Computed values

| compound | space group | functional | reflectance (λ = 450 nm) [%] | reflectance (λ = 550 nm) [%] | reflectance (λ = 633 nm) [%] | reflectance (λ = 650 nm) [%] |
|---|---|---|---|---|---|---|
| Ca3Mg2In9 | Immm | DFT (r2SCAN) | 70 | 67 | 64 | 63 |
| AgLaSi | P63mc | DFT (r2SCAN) | 40 | 43 | 49 | 51 |
| NbPo2 | R3m | r²SCAN+rVV10 | 45 | 39 | 37 | 37 |
| Sn4AsTe2Se | P2/m | r²SCAN+rVV10 | 71 | 72 | 73 | 73 |
| Sr2Pd2Cu15 | R-3m | DFT (r2SCAN) | 54 | 58 | 62 | 63 |
| Zn3Pt4Nb | P4/mmm | DFT (r2SCAN) | 54 | 61 | 61 | 62 |
| IrO3 | P6322 | DFT (r2SCAN) | 50 | 52 | 55 | 56 |
| PdRu2La3 | P4/mmm | DFT (r2SCAN) | 53 | 53 | 54 | 54 |